Simulation summary

## TiCu2Ga (Fm-3m), (110) surface, 6.3 Å film
DFT (LDA) results
work function: 4.82 eV

## monoclinic niobium tungsten germanide (NbWGe4) (#12), (110) face, 12.4 Å slab
optB86b-vdW results
work function: 4.93 eV

## Sc3Zn2Ga (P4/mmm), (110) surface, 4.7 Å film
DFT (r2SCAN) results
work function: 3.80 eV

## Hf2IrSi2 (P4/mbm), (100) surface, 9.3 Å film
optPBE-vdW results
work function: 4.17 eV

## tetragonal HfZr2CN2 (#139), (110) face, 9.1 Å slab
DFT (r2SCAN) results
work function: 2.37 eV

## orthorhombic intermetallic Pt6NiZn2 (#69), (010) face, 11.2 Å slab
DFT (r2SCAN) results
remark: doubtful
work function: 5.52 eV

## intermetallic Mg4CuZn, slab cut parallel to the (100) plane, ~13 Å thick
DFT (r2SCAN) results
work function: 3.49 eV

## Pd2AuBi, (110) film, about 9 Å thick, with Cu for the outermost Au
DFT (PBEsol) results
work function: 4.58 eV

## orthorhombic intermetallic Ag5Sn (#65), (010) face, 18.1 Å slab
DFT (PBEsol) results
remark: doubtful
work function: 4.36 eV

## rhombohedral intermetallic Sr2RhZn (#160), (11-20) face, 8.6 Å slab
BLYP results
work function: 1.45 eV

## cubic intermetallic LaAgZn2 (#225), (110) face, 12.1 Å slab
DFT (PBEsol) results
work function: 3.33 eV

## cubic intermetallic VIrCuGa (#216), (110) face, 14.7 Å slab
DFT (PBEsol) results
work function: 4.82 eV